(211)-oriented scandium(III) nitride surface [Fm-3m], 15.6 Å thick slab, stepped cut, 6.36 × 7.79 Å surface cell
functional: r2SCAN
remark: may depend on the slab's thickness; may be a surface state
depth of the highest filled level below the vacuum level: 3.65 eV